Simulation summary

Task: estimate the AM05 result for MgCu2O4 [I41/a].
Answer: volume 9.7 Å3/atom